Computed values

Compound & Symmetry & Case & Functional & Remark & Result \\
\hline
MnIr2Al4(0001) surface & R-3m & 20.1 Å slab & PBEsol+SOC & - & magnetization M 0.45 μB per atom \\
Pt5Al3 & Pbam & Ni dopant on an Al site (Ni_Al) (next to 2 Al and 10 Pt), 1 of 12 replaced & DFT (r2SCAN) & doubtful: the average over energy may be far from the value at the Fermi level itself, and can even change the other way & average DOS within approximately ±0.4 eV of the Fermi level 0.342 states/eV per atom \\
ordered AlP0.25Sb0.75 & R3m & neutral Sb vacancy (V_Sb) (site 1 of 3), 32 atoms per supercell & MGGAC & - & theoretical widest DOS gap near the Fermi level EF 0.511 eV; theoretical energy of the lowest unoccupied state relative to the highest occupied state 0.000 eV \\
LaScPt2O8 & P-1 & - & DFT (r2SCAN) & - & volumetric mass density 7.068 g/cm^3; ⟨dNN⟩ 1.829 angstrom; cell parameter a 4.642 angstrom; lattice constant b 5.820 angstrom; c-axis lattice parameter 6.663 angstrom; average distance from La to its 8 nearest neighbors 2.630 angstrom \\
Fe2CoGe & F-43m & Zr dopant on a Co site (Zr_Co), 1 of 8 replaced & r2SCAN+rVV10 & - & average DOS within approximately ±0.4 eV of the Fermi level 0.583 states/eV per atom; spin polarisation of the electronic states near the Fermi level -34.81 %; largest atomic spin magnetic moment 2.927 Bohr magnetons \\
Sc2SiTe(10-10) surface & R-3m & 6.8 Å slab & hybrid DFT (HSE06) & doubtful: it includes the strain energy of another functional's geometry & surface formation energy 1.01 J m⁻² \\
PbPdO2 & Imma & Ag dopant on a Pd site (Ag_Pd), 1 of 8 replaced & PBEsol+DMFT & - & largest long-lived d-shell local moment in the paramagnetic state 0.039 Bohr magnetons; instantaneous d-shell moment (maximum over sites) 0.878 Bohr magnetons \\
NiAl4(1 1 0) surface & I4/mmm & 7.8 Å slab & hybrid DFT (HSE06) & doubtful: it includes the strain energy of another functional's geometry & surface formation energy 1.37 J m⁻² \\
Zr4Cu4SiGe3As4 & I-42m & - & DFT (r2SCAN) & - & energy relative to the composition-weighted average of ZrCuGeAs and ZrCuSiAs in their P4/nmm forms 1.459 meV/atom \\
Mn2FeGe(1 1 0) surface & F-43m & 4.0 Å slab & HISS & doubtful: it includes the strain energy of another functional's geometry & surface formation energy -0.26 J m⁻² \\
TaTiCo4Al10 & C2/m & - & EAM (force field) & doubtful: the cell and its end members may not have kept one structure & energy relative to the composition-weighted average of TiCo2Al5 and TaCo2Al5 in their P2/m forms -2.854 meV/atom \\
CsO2Cl & Cmcm & - & DFT (PBEsol) & - & average volume per atom 22.7 Å^3/atom \\
Pb4SnSe2Te3(0 1 0) surface & Imm2 & 9.5 Å slab & r2SCAN+rVV10 & - & conduction band minimum below the vacuum level 3.72 eV \\
Sc3Ru2NiSn3 & - & (10-10)-oriented film, slab thickness of about 13 Å, indexed in the ordered cell, Sc atoms nearest the surface replaced with Hf & HISS+SOC & - & workfunction 4.28 eV \\
Y2C3N6 & P-1 & Au dopant on an Y site (Au_Y), 1 of 6 replaced & hybrid DFT (HSE06) & - & theoretical widest DOS gap near the Fermi level EF 2.036 eV; theoretical energy of the lowest unoccupied state relative to the highest occupied state 1.116 eV \\
V3Mn(1 1 0) surface & Fm-3m & 6.1 Å slab & BLYP & doubtful: it includes the strain energy of another functional's geometry & surface formation energy 2.33 J m⁻² \\
MgLaPdAg & R3m & - & DFT (PBEsol) & - & elastic constant C13 48.56 GPa; elastic constant C33 82.13 GPa; elastic constant C44 29.27 GPa; Hill-averaged Poisson ratio 0.319; speed of sound (longitudinal, polycrystalline) 3.834 km s⁻¹; transverse wave speed cT in a polycrystalline solid 1.977 km s⁻¹ \\
Na2ScAgCl6 & R3 & neutral Na vacancy (V_Na) (site 2 of 2), 30 atoms per supercell & DFT (r2SCAN) & - & average outward relaxation of the first-neighbor shell around the defect 0.030 angstrom; maximum displacement of a host atom from its unrelaxed position 0.156 angstrom \\
VOBr2 & Immm & two-dimensional (2D) nanosheet, number of layers: 3 & r2SCAN+D3(BJ) & - & theoretical energy band gap 0.17 eV \\
La8PtPd5 & I-4 & Ni dopant on a Pd site (Ni_Pd) (site 1 of 2), 1 of 10 replaced & DFT (PBEsol) & - & energy of substitution 1.03 eV \\
VIrRh2 & P4/mmm & - & DFT (r2SCAN) & - & average DOS within approximately ±0.4 eV of the Fermi level 0.625 states/eV per atom \\
Ag5In & R32 & - & DFT (PBEsol) & - & average DOS within approximately ±0.4 eV of the Fermi level 0.283 states/eV per atom \\
ZrNbCo4 & F-43m & - & PBEsol+DMFT & - & largest long-lived d-shell local moment in the paramagnetic state 0.281 Bohr magnetons; instantaneous d-shell moment (maximum over sites) 1.779 Bohr magnetons \\
IrGe & Pnma & (110) surface, 6.0 Å film & hybrid DFT (HSE06) & - & average DOS within approximately ±0.2 eV of the Fermi level 0.337 states/eV per atom \\